Calculated properties

Task: estimate the r2SCAN ΔSCF on r2SCAN+rVV10 geometries result for a C atom (in C8H21N2Sn; bonded to 3 H and C; one of 3 alike) of the adsorbed product of the step O-H* + Sn(tBu)(NMe2)3 → O-Sn(tBu)(NMe2)2* + HNMe2 on hydroxylated wurtzite ZnO(0001), with 5.6 bridging OH per nm² (coverage 0.92 per nm²) (remark: not checked against measurements; the slab has an unscreened polarization field; the product may have lower forms).
Answer: core-level C 1s binding-energy shift (relative to C bonded to 3 H and C in gaseous Sn(tBu)(NMe2)3) -1.96 eV, initial-state part of the C 1s shift (relative to C bonded to 3 H and C in gaseous Sn(tBu)(NMe2)3) -1.08 eV and final-state (screening) part of the C 1s shift (relative to C bonded to 3 H and C in gaseous Sn(tBu)(NMe2)3) -0.88 eV

Q: What does r2SCAN ΔSCF on r2SCAN+rVV10 geometries give for a C atom (bonded to 3 H and C) of intact adsorbed EtSH on am-HfO2 with a surface F concentration of 6.7 at./nm² (coverage 0.84 per nm²) (remark: not checked against measurements; one small patch, and a learned potential made the glass; the surface is metastable, as it has a lower form)?
A: The ΔEB(C 1s) relative to C bonded to 3 H and C in C2H5SH(g) is -0.29 eV, the initial-state part of the C 1s shift (relative to C bonded to 3 H and C in gaseous EtSH) is 0.67 eV and the final-state (screening) part of the C 1s shift (relative to C bonded to 3 H and C in gaseous EtSH) is -0.96 eV.

Task: estimate the r2SCAN ΔSCF on r2SCAN+rVV10 geometries result for a C atom (in C9H24HfN3; bonded to 3 H and N; one of 3 alike) of the adsorbed product of the step O-H* + Hf(NEtMe)4 → O-Hf(NEtMe)3* + HNEtMe on hydroxylated α-cristobalite SiO2(101) (single silanols, 4.9 OH/nm²) (coverage 0.61 per nm²) (remark: not checked against measurements; the product may have lower forms).
Answer: C 1s core-level shift (CLS) vs. C bonded to 3 H and N in gas-phase TEMAH, averaged over 4 such atoms -0.24 eV, initial-state term of the C 1s BE shift, ref. C bonded to 3 H and N in gaseous Hf(NEtMe)4 (average of 4 such atoms) 0.34 eV and screening contribution to the C 1s CLS relative to gas-phase TEMAHf (C bonded to 3 H and N, averaged over 4 such atoms) -0.58 eV

Q: What does PBEsol ΔSCF on r2SCAN+rVV10 geometries give for a C atom (bonded to 2 H and 2 C) of intact adsorbed EtCOOH on clean cubic TaN(100) in a distorted geometry (coverage 0.65 per nm²) (remark: not checked against measurements; the thin slab distorts; the surface is metastable, as it has a lower form; the slab is probably too thin, so it may be 0.4 eV off; at best metastable, as a reacted form is lower; the hole is probably overscreened in this small cell)?
A: The core-level C 1s binding-energy shift (relative to C bonded to 2 H and 2 C in gaseous EtCOOH, after adding the adsorbate-free surface's work function) is -1.97 eV.

Q: What does HSE06 ΔSCF give for a C atom (bonded to 1 H at 1.10 Å and 3 Si at 1.85 to 1.88 Å; bonded to the added H; 2.2 Å into the 4H-SiC from the interface) at a Si vacancy with added 2 H (charge -2; 2.2 Å into the 4H-SiC from the interface) in a stack of SiO2/4H-SiC(11-20) stack (remark: atoms' shifts narrowly missed their lab check; one small model of the interface)?
A: The C 1s BE shift vs. the same atom without the defect is -1.23 eV.

Task: estimate the RPBE ΔSCF on r2SCAN+rVV10 geometries result for a C atom (in C2H6Ga; bonded to 3 H and Ga; one of 2 alike) of the adsorbed product of the step GaMe3 → GaMe2* + Me* on pristine platinum (111) substrate (coverage 0.94 per nm²) (remark: not checked against measurements; the program warned about the relaxation's electronic state; the product may have lower forms).
Answer: EB(C 1s) + Φ(adsorbate-free surface) − EB(C 1s, C bonded to 3 H and Ga in gas-phase GaMe3) -1.38 eV

Q: What does r2SCAN ΔSCF on r2SCAN+rVV10 geometries give for a C atom (in CH3Ga; bonded to 3 H and Ga) of the adsorbed product of the step O-H* + O-GaMe2* → (O)2GaMe* + CH4 (earlier: GaMe3 binds at O-H and loses Me as CH4) on hydroxylated α-Al2O3(0001), with 15.3 bridging OH per nm² (coverage 0.73 per nm²) (remark: not checked against measurements; the product may have lower forms)?
A: The C 1s BE shift relative to C coordinated to 3 H and one Ga in trimethylgallium (TMG) vapor is -1.09 eV, the initial-state component of the C 1s core-level binding energy shift, referenced to C bonded to 3 H and Ga in isolated gas-phase GaMe3 is -0.32 eV and the screening (final-state) component of the C 1s XPS shift relative to C bonded to 3 H and Ga in free Ga(CH3)3 molecules is -0.77 eV.

Task: estimate the r2SCAN ΔSCF on r2SCAN+rVV10 geometries result for a C atom (bonded to 3 H and C) of intact adsorbed acetic acid on bare In0.5Ga0.5As(110) (coverage 0.69 per nm²) (remark: not checked against measurements; the alloy is an ordered stand-in).
Answer: C 1s core-level shift (CLS) from the line of C with bonds to 3 H and to C in gas-phase AcOH -0.83 eV, initial-state contribution to the C 1s core-level shift relative to C bonded to 3 H and C in gas-phase AcOH 0.90 eV and final-state contribution to the C 1s core-level shift relative to C bonded to 3 H and C in gas-phase AcOH -1.73 eV

Task: estimate the PBEsol ΔSCF on r2SCAN geometries result for P on C's site next to Ti on Si's site in 4H-SiC [P63mc] (4H polytype, charge +1, on the C site with 4 Si at 1.89 Å and the Si site with 4 C at 1.88 to 1.89 Å, atom: C with 3 Si at 1.85 to 1.88 Å and 1 Ti at 1.98 Å, 2.0 Å from the defect) (remark: such values missed their lab check).
Answer: carbon 1s core-electron binding energy minus its value at the same site in the defect-free lattice -0.14 eV and ΔEB(C 1s) relative to the perfect-crystal C site average -0.16 eV

Task: estimate the PBEsol ΔSCF on r2SCAN+rVV10 geometries result for a C atom (bonded to 3 H and C) of intact adsorbed BuNH2 on hydroxylated (-111) surface of monoclinic ZrO2 with 4.5 bridging OH groups per nm² (coverage 0.75 per nm²) (remark: not checked against measurements; a bond of the surface opens).
Answer: core-level C 1s binding-energy shift (relative to C bonded to 3 H and C in gaseous BuNH2) -1.14 eV

Q: What does PBEsol ΔSCF on r2SCAN+rVV10 geometries give for a C atom (bonded to H, N and C, and to C of the surface) of intact adsorbed pyridine on bare diamond(100), with symmetric dimers (2×1) (coverage 0.99 per nm²) (remark: not checked against measurements)?
A: The C 1s binding energy shift with respect to C bonded to H, N and C in pyridine vapor is -0.41 eV.

Task: estimate the RPBE ΔSCF on r2SCAN+rVV10 geometries result for a C atom (in C6H19N3Si; bonded to 3 H and N; one of 6 alike) of reacted SiH(NMe2)3 (rearranged) on Ir(111) slab with a p(2×2) array of O adatoms in threefold fcc positions (¼ monolayer) (coverage 0.98 per nm²) (remark: not checked against measurements; other products may be lower).
Answer: ΔBE(C 1s) vs. C bonded to 3 H and N in SiH(NMe2)3(g) (adsorbate-free surface work function added) 0.03 eV

Task: estimate the r2SCAN ΔSCF on r2SCAN+rVV10 geometries result for a C atom (in C4H12NSi; bonded to 2 H, N and C; one of 2 alike) of the adsorbed product of the step O-H* + SiH2(NEt2)2 → O-SiH2(NEt2)* + HNEt2 on hydroxylated anatase TiO2(001) surface (4.7 terminal OH/nm²) (coverage 0.78 per nm²) (remark: not checked against measurements; the real surface's full reconstruction is left out; the product may have lower forms).
Answer: ΔEB C 1s (ref. C bonded to 2 H, N and C in gaseous BDEAS) -0.55 eV, initial-state part of the C 1s shift (relative to C bonded to 2 H, N and C in gaseous SiH2(NEt2)2) 0.46 eV and final-state (screening) part of the C 1s shift (relative to C bonded to 2 H, N and C in gaseous SiH2(NEt2)2) -1.01 eV

Q: What does PBEsol ΔSCF on r2SCAN+rVV10 geometries give for a C atom (in C8H21N2Si; bonded to N and 3 C; one of 2 alike) of reacted SiH2(NHtBu)2 (split into C8H21N2Si (on O) and H (on Mo)) on Mo(110) surface with a 1/2 ML (2×1) oxygen overlayer in threefold sites (coverage 0.55 per nm²) (remark: not checked against measurements; other products may be lower)?
A: The core-level C 1s binding-energy shift (relative to C bonded to N and 3 C in gaseous SiH2(NHtBu)2, after adding the adsorbate-free surface's work function) is 0.04 eV.

Q: What does PBEsol ΔSCF on r2SCAN+rVV10 geometries give for a C atom (bonded to 3 H and Si; one of 3 alike) of intact adsorbed SiMe3(NMe2) on adsorbate-free β-Ga2O3(010) (coverage 0.73 per nm²) (remark: not checked against measurements; the surface is metastable, as it has a lower form)?
A: The C 1s core-level shift relative to C bonded to 3 H and one Si in gas-phase SiMe3(NMe2) is 0.36 eV.

Q: What does r2SCAN ΔSCF on r2SCAN+rVV10 geometries give for a C atom (bonded to 3 H and C, and to W of the surface; one of 2 alike) of intact adsorbed acetylacetone (enol) on pristine tungsten (110) substrate (coverage 0.88 per nm²) (remark: not checked against measurements)?
A: The core-level C 1s binding-energy shift (relative to C bonded to 3 H and C in gaseous Hacac, a mean over 2 such atoms, after adding the adsorbate-free surface's work function) is -1.16 eV, the initial-state part of the C 1s shift (relative to C bonded to 3 H and C in gaseous Hacac, a mean over 2 such atoms, after adding the adsorbate-free surface's work function) is 1.67 eV and the final-state (screening) part of the C 1s shift (relative to C bonded to 3 H and C in gaseous Hacac, a mean over 2 such atoms, after adding the adsorbate-free surface's work function) is -2.83 eV.

Q: What does HSE06 ΔSCF on r2SCAN+rVV10 geometries give for a C atom (in C4H10O2Sb; bonded to 2 H, O and C; one of 2 alike) of the adsorbed product of the step Si-H* + Sb(OEt)3 → Si-Sb(OEt)2* + EtOH on dimerized Si(100) (2×1) with a monolayer of H, one on each dimer atom (coverage 0.85 per nm²) (remark: not checked against measurements; the product may have lower forms; less sure, as electrons probably drifted into a level that the hole pulls down)?
A: The core-level C 1s binding-energy shift (relative to C bonded to 2 H, O and C in gaseous Sb(OEt)3) is -1.28 eV.

Q: What does r2SCAN ΔSCF on r2SCAN+rVV10 geometries give for a C atom (bonded to 3 H and C; one of 2 alike) of intact adsorbed AlMe2(OiPr) on pristine copper (111) substrate (coverage 0.67 per nm²) (remark: not checked against measurements)?
A: The core-level C 1s binding-energy shift (relative to C bonded to 3 H and C in gaseous AlMe2(OiPr), after adding the adsorbate-free surface's work function) is -1.11 eV, the initial-state part of the C 1s shift (relative to C bonded to 3 H and C in gaseous AlMe2(OiPr), after adding the adsorbate-free surface's work function) is 0.95 eV and the final-state (screening) part of the C 1s shift (relative to C bonded to 3 H and C in gaseous AlMe2(OiPr), after adding the adsorbate-free surface's work function) is -2.06 eV.

Q: What does PBEsol ΔSCF on r2SCAN+rVV10 geometries give for a C atom (in C2H6Al; bonded to 3 H and Al; C-Al 2.02 Å) of the adsorbed product of the step AlHMe2 → AlMe2* + H* on bare Co(0001) (coverage 1.19 per nm²) (remark: not checked against measurements; the product may have lower forms)?
A: The core-level C 1s binding-energy shift (relative to C bonded to 3 H and Al in gaseous AlHMe2, after adding the adsorbate-free surface's work function) is -1.51 eV.

Task: estimate the r2SCAN ΔSCF on r2SCAN+rVV10 geometries result for a C atom (in C8H20N2OTa; bonded to N and 3 C) of the adsorbed product of the step O-Ta(NtBu)(NEt2)2* + H2O → O-Ta(NtBu)(NEt2)(OH)* + HNEt2 (earlier: Ta(NtBu)(NEt2)3 binds at O-H and loses NEt2 as HNEt2) on hydroxylated (0001) slab of hexagonal La2O3 (OH coverage: 10.0 nm⁻²) (coverage 0.83 per nm²) (remark: not checked against measurements; one of several forms of this termination; the surface is metastable, as it has a lower form; the product may have lower forms; a little less sure, as it converged slowly).
Answer: core-level C 1s binding-energy shift (relative to C bonded to N and 3 C in gaseous Ta(NtBu)(NEt2)3) -1.32 eV and final-state (screening) part of the C 1s shift (relative to C bonded to N and 3 C in gaseous Ta(NtBu)(NEt2)3) -0.74 eV

Q: What does PBEsol ΔSCF on r2SCAN+rVV10 geometries give for a C atom (in C6H18N3Si; bonded to 2 H and N, and to Si of the surface) of reacted SiH(NMe2)3 (split into C6H18N3Si (on N and Si) and H (on N)) on adsorbate-free β-Si3N4(0001) (coverage 0.67 per nm²) (remark: not checked against measurements; the surface is metastable, as it has a lower form; other products may be lower)?
A: The C 1s CLS (ref.: C bonded to 3 H and N in SiH(NMe2)3 gas) is -0.72 eV.

Task: estimate the r2SCAN ΔSCF on r2SCAN+rVV10 geometries result for a C atom (in C6H14N; bonded to 3 H and C; one of 4 alike) of the adsorbed product of the step Ge-H* + SiH3(NiPr2) → Ge-NiPr2* + SiH4 on dimerized Ge(100) (2×1) with a monolayer of H, one on each dimer atom (coverage 0.78 per nm²) (remark: not checked against measurements; the product may have lower forms).
Answer: C 1s core-level shift (CLS) from the line of C with bonds to 3 H and to C in gas-phase SiH3(NiPr2) -1.23 eV, initial-state contribution to the C 1s core-level shift relative to C bonded to 3 H and C in gas-phase SiH3(NiPr2) 0.24 eV and final-state contribution to the C 1s core-level shift relative to C bonded to 3 H and C in gas-phase SiH3(NiPr2) -1.47 eV

Q: What does PBEsol ΔSCF on r2SCAN+rVV10 geometries give for a C atom (bonded to F, and to 3 Ru of the surface) of intact adsorbed CF on (2×2)-O_hcp/Ru(0001) at θ_O = 0.25 (coverage 0.99 per nm²) (remark: not checked against measurements; at best metastable, as a reacted form is lower)?
A: The XPS chemical shift of C 1s vs. C bonded to 4 H in CH4(g) (adsorbate-free surface work function added) is -0.36 eV.

Q: What does HSE06 ΔSCF on r2SCAN+rVV10 geometries give for a C atom (in C2H5Zn; bonded to 2 H, C and Zn) of reacted ZnEt2 (split into C2H5ClZn (with Cl from the slab, on Cl) and C2H5 (on Ge)) on Cl-terminated Si0.5Ge0.5(100)-(2×1) (one Cl per dimer atom) (coverage 0.82 per nm²) (remark: not checked against measurements; one random arrangement of the alloy; other products may be lower)?
A: The C 1s BE shift from C bonded to 2 H, C and Zn in gaseous ZnEt2 is -0.21 eV.